r2SCAN+U+rVV10 gives LiMoOF4 [P4/n] a shear modulus of elasticity of 19 GPa and an E of 47 GPa.